r²SCAN run on Mn3Au4 (space group I4/mmm) (remark: not the ground state) finished: bulk modulus B = 117 GPa